First-principles data

EDIP (force field) predicts that 6H-SiC (initially P63mc) has a relative energy E_rel (reference: P3m1 structure) of 0.00 meV atom⁻¹.